Calculations on the (110) surface of CuAsO4 (I41md) (9.0 Å film) with DFT-LDA yield an ionisation energy of 7.89 eV.
With r2SCAN+rVV10, we obtain for the (010) Ga3NP2 surface (Imm2) (t_film = 16.4 Å) an ionisation energy of 5.49 eV.
Calculations on the (010) surface of Al5As3Sb2 (Cm) (4.2 Å film) with MS0 yield an ionisation energy of 5.65 eV.
Calculations on the (110) surface of K5H3F2 (C2/m) (14.6 Å film) with r²SCAN yield an ionisation energy of 3.60 eV.
With WC, we obtain for the (001) LuPO4 surface (I41/a) (t_film = 13.7 Å) an ionisation energy of 7.17 eV.
With HISS, we obtain for a 2D form of PdN2O6 an ionisation energy of 9.20 eV.
With HISS, we obtain for the (11-20) TlRbS surface (P3m1) (t_film = 4.3 Å) an ionisation energy of 4.24 eV.
With HSEsol, we obtain for the (110) In2K3Br5 surface (I4/mmm) (t_film = 9.8 Å) an ionisation energy of 5.13 eV.
With HSEsol, we obtain for neutral Cr on the Pd site (Cr_{Pd}) in a sheet of Pd2CrO6 (27-atom supercell) (remark: doubtful) an ionisation energy of 9.10 eV.
With rVV10, we obtain for a 2D form of LiH2N (C2/c) (thickness 1 layer) an ionisation energy of 4.52 eV.
Calculations on the (11-20) GaIn2PSb2 surface (P3m1) (t_film = 6.5 Å) with HSEsol yield an ionisation energy of 5.18 eV.
Calculations on the (110) B2NP surface (Pmc21) (t_film = 12.5 Å) with r²SCAN yield an ionisation energy of 5.32 eV.